{"formula": "Si3N4 film on the Si(111) substrate", "case": "N atom (bonded to 1 H at 1.04 Å and 3 Si at 1.79 to 1.90 Å; 5.2 Å from the defect's centre; 1.6 Å into the amorphous Si3N4 from the interface) at an N vacancy (charge +1; 1.2 Å into the amorphous Si3N4 from the interface) in a stack", "xc": "PBEsol ΔSCF on HSE06 geometries", "remark": "atoms' shifts narrowly missed their lab check; one small model of the interface; atoms move off their sites", "N 1s XPS peak shift toward higher binding energy from the average position inside the amorphous Si3N4 before the defect is introduced [eV]": 1.94, "N 1s binding energy shift due to initial-state effects, relative to the line averaged over the interior of the amorphous Si3N4 before the defect is introduced [eV]": 2.13, "ΔBE(N 1s), final-state component, w.r.t. avg. BE inside defect-free a-Si3N4 [eV]": -0.19}
{"formula": "non-crystalline HfO2 carrying 6.7 OH per nm² of surface", "case": "N atom (bonded to 2 H and C, and to Hf of the surface) of intact adsorbed MeNH2, coverage 0.84 per nm²", "xc": "HSE06 ΔSCF on r2SCAN+rVV10 geometries", "remark": "not checked against measurements; one small patch, and a learned potential made the glass", "core-level N 1s binding-energy shift (relative to N bonded to 2 H and C in gaseous MeNH2) [eV]": -0.14}
{"formula": "α-quartz SiO2(10-10) surface with vicinal silanols at 7.6 per square nanometre", "case": "N atom (in C2H8N, which has no bond to the surface; bonded to 2 H and 2 C; donating 2 H bonds to O) of reacted HNMe2 (turned into C2H8N (with H from the slab, with no bond to the surface)), coverage 0.76 per nm²", "xc": "PBEsol ΔSCF on r2SCAN+rVV10 geometries", "remark": "not checked against measurements; other products may be lower", "N 1s core-electron binding-energy shift relative to N with H and 2 C neighbours in gas-phase HNMe2 [eV]": 2.12}
{"formula": "chlorinated α-Al2O3(0001), with 5.1 terminal Cl and 5.1 bridging OH per nm²", "case": "N atom (in C6H18N3Zr; bonded to 2 C and Zr; one of 2 alike) of the adsorbed product of the step O-H* + Zr(NMe2)4 → O-Zr(NMe2)3* + HNMe2, coverage 0.73 per nm²", "xc": "PBEsol ΔSCF on r2SCAN+rVV10 geometries", "remark": "not checked against measurements; the product may have lower forms", "core-level shift (CLS) of N 1s relative to N with 2 C and one Zr as bonded neighbours in the isolated Zr(NMe2)4 molecule [eV]": 1.99}
{"formula": "Si3N4 on the polar faces of Al0.25Ga0.75N", "case": "N atom (bonded to 1 H at 1.05 Å, 1 N at 1.52 Å and 2 Si at 1.92 to 1.96 Å; 1.5 Å from the defect's centre; 2.2 Å into the amorphous Si3N4 from the interface at the metal face (0001) of Al0.25Ga0.75N) at an N dangling bond (backed by two Si and one Ga) (charge +1; 1.4 Å into the amorphous Si3N4 from the interface at the metal face (0001) of Al0.25Ga0.75N) in a stack", "xc": "r2SCAN ΔSCF on HSE06 geometries", "remark": "atoms' shifts narrowly missed their lab check; one small model of the interface; includes this model's interface dipole", "ΔEB(N 1s) with respect to the mean EB inside the Al0.25Ga0.75N without the defect [eV]": 3.67}
{"formula": "hexagonal boron nitride", "case": "carbon incorporated on the boron sublattice, at the measured lattice, charge -1, atom: N with 2 B at 1.43 Å and 1 C at 1.49 Å, 1.5 Å from the defect", "xc": "PBEsol ΔSCF on r2SCAN geometries", "remark": "such values missed their lab check", "N 1s core-level shift (CLS) referenced to the ideal bulk crystal [eV]": -0.95}
{"formula": "β-Si3N4(0001) with 6.0 NH2 and 6.0 NH per nm²", "case": "N atom (in Cl2H3N2Si; bonded to H, N and Si) of the adsorbed product of the step N-SiCl3* + N2H4 → N-SiCl2(NHNH2)* + HCl (earlier: SiCl4 binds at N-H and loses Cl as HCl), coverage 0.67 per nm²", "xc": "HSE06 ΔSCF on r2SCAN+rVV10 geometries", "remark": "not checked against measurements; the product may have lower forms", "N 1s binding energy shift relative to N bonded to 2 H and N in gas-phase N2H4 [eV]": -2.00}
{"formula": "2H-aluminum nitride", "case": "hafnium–scandium defect pair (Hf_Al–Sc_Al), charge +1, atom: N with 2 Al at 1.88 to 1.89 Å, 1 Hf at 2.01 Å and 1 Sc at 2.10 Å, 2.0 Å from the defect", "xc": "PBEsol ΔSCF on r2SCAN geometries", "remark": "such values missed their lab check", "N 1s core-level shift (CLS) referenced to the ideal bulk crystal [eV]": 0.46}
{"formula": "(OH + H)/Si(100)-(2×1) (one pair per dimer, all OH on one side of the row)", "case": "N atom (in a molecule with no bond to the surface; bonded to H, C and N; donating an H bond to O) of intact adsorbed 1,2,4-triazole, coverage 0.85 per nm²", "xc": "r2SCAN ΔSCF on r2SCAN+rVV10 geometries", "remark": "not checked against measurements; the surface is metastable, as it has a lower form", "core-level N 1s binding-energy shift (relative to N bonded to H, C and N in gaseous triazole) [eV]": -1.73, "initial-state part of the N 1s shift (relative to N bonded to H, C and N in gaseous triazole) [eV]": -0.21, "final-state (screening) part of the N 1s shift (relative to N bonded to H, C and N in gaseous triazole) [eV]": -1.52}
{"formula": "clean Ge(100)-p(2×2) with buckled dimers", "case": "N atom (in C6H18HfN3; bonded to 2 C and Hf) of the adsorbed product of the step Hf(NMe2)3* → Hf(NMe2)2* + NMe2* (earlier: Hf(NMe2)4 dissociates at its bond to NMe2), coverage 0.78 per nm²", "xc": "r2SCAN ΔSCF on r2SCAN+rVV10 geometries", "remark": "not checked against measurements; the product may have lower forms; less sure, as electrons probably drifted into a level that the hole pulls down", "core-level shift (CLS) of N 1s referenced to the N atom with 2 C and one Hf as nearest neighbors in an isolated Hf(NMe2)4 molecule [eV]": 0.53, "core-hole screening contribution to the N 1s core-level shift with respect to N bound to 2 C and Hf in gas-phase TDMAH [eV]": -1.81}
{"formula": "Si3N4 with an overlayer of SiO2", "case": "N atom (bonded to 1 N at 1.51 Å and 2 Si at 1.72 to 1.82 Å; 2.6 Å from the defect's centre; 3.5 Å into the amorphous Si3N4 from the interface) at interstitial O (charge 0; 2.4 Å into the amorphous Si3N4 from the interface) in a stack", "xc": "PBEsol ΔSCF on HSE06 geometries", "remark": "atoms' shifts narrowly missed their lab check; one small model of the interface; atoms move off their sites", "N 1s core-level shift relative to the same atom in the defect-free structure [eV]": 0.86, "initial-state component of the N 1s CLS vs. the same atom in the defect-free cell [eV]": 0.63, "final-state relaxation contribution to the N 1s BE shift vs. the same atom with no defect [eV]": 0.23}